When the (111) facet of Cu4HoIn (F-43m) (3 Cu termination above In and, on the other side, Ho termination above Cu) is calculated with DFT (r2SCAN), the average surface energy of the two slab faces is 1.66 J/m^2 and the mean direction-averaged surface stress (tensile positive) is 1.0 N/m.

When the (100) facet of filled skutterudite EuFe4P12 (EuP4 termination above 4 P and, on the other side, 4 P termination above 4 Fe) is calculated with DFT (r2SCAN), the average surface energy of the two slab faces is 1.37 J/m^2 and the mean direction-averaged surface stress (tensile positive) is -0.1 N/m.